First-principles data

- a free-standing (111) film of 5 cation layers cut from polar orthorhombic (Pca21) ZrO2, polar axis c, with 4 × (O replaced by 2 F) on each face per 46 Å² cell: r2SCAN+rVV10 (remark: not checked against measurements) relative polar displacement (film center/bulk, along P_bulk) 78 %, mid-film cation–anion polar displacement (in-plane magnitude) 0.230 Å, out-of-plane cation displacement relative to the anions at the slab centre (towards the positive face) 0.068 Å